| Formula | Space group | Method | Remark | Conduction-band effective mass [m0] |
|---|---|---|---|---|
| IO4Tl | F-43m | PBE | doubtful | 1.46 |